Calculated properties

PBEsol predicts that a two-dimensional (2D) nanosheet of aluminum selenide AlSe has a hole mass (harmonic mean over directions) of 2.541 m_e.
As measured, ZrO2 (tetragonal, P42/nmc) has a smallest direct gap of 5.87 eV (film, nanostructure, 5 nm layers in Al2O3 nanolaminate, Al2O3 absorption subtracted, optical transmission and reflection). HSE06@PBE predicts that tetragonal ZrO2 ((001) biaxial strain, ε = +2%) has a calculated smallest direct gap of 5.788 eV.